Calculated properties

amorphous InGaZnO4 of low density (5.53 g/cm³), O atom (neighbours Ga at 1.87 Å (which has 4 O), Ga at 2.04 Å (4 O), In at 2.16 Å (4 O); 1.81 Å from the defect) at an O vacancy (charge +2; the missing O was bonded to 3 In and 1 Ga; nearest metals Ga at 2.1 Å, In at 2.3 Å, In at 2.6 Å, In at 2.6 Å and Ga at 3.3 Å); r2SCAN with a full core hole (remark: such values missed their lab check; a learned potential made the glass; includes a lasting rearrangement of the glass); O K-edge XANES onset shift (same atom, with defect minus without) -0.18 eV; defect-induced shift of the same atom's O K-edge absorption centroid -0.41 eV
α-quartz silica, complex formed by a fluorine atom occupying an oxygen lattice site and a tin atom occupying a silicon lattice site, charge +1, atom: O with 1 Si at 1.63 Å and 1 Sn at 1.91 Å, 1.8 Å from the defect; r2SCAN ΔSCF (remark: such values missed their lab check); ΔE_B(O 1s) relative to the perfect crystal 0.53 eV; initial-state O 1s binding-energy shift with respect to the pristine crystal 1.29 eV; screening contribution to the O 1s binding-energy shift with respect to the pristine crystal -0.76 eV